Calculated properties

α-quartz GeO2 (P3121), (0001) surface, 9.6 Å film by r²SCAN -> conduction band minimum below the vacuum level 4.80 eV
zinc-blende AlP (F-43m), (110) surface, 17.4 Å film by PBE0@PBE -> conduction band minimum below the vacuum level 4.08 eV